freestanding ZrO2 membrane with (-111) faces and 6 cation layers, derived from the monoclinic P21/c polymorph, 2 H2O adsorbed per face, 2 Al for Zr and 1 O vacancy per 44 Å² cell, dopants in the middle layers by LDA on r2SCAN+rVV10 geometries (remark: not checked against measurements; sensitive to the arrangement of H) → magnitude of the doping-induced change in the vacuum-level step 0.00 eV
freestanding HfO2 membrane with (-111) faces and 6 cation layers, derived from the monoclinic P21/c polymorph, with 2 H2O taken up on each face, doped with 1 Ti for Hf per 44 Å² cell, dopants in the middle layers by r2SCAN on r2SCAN+rVV10 geometries (remark: not checked against measurements; sensitive to the arrangement of H) → magnitude of the doping-induced change in the vacuum-level step 0.10 eV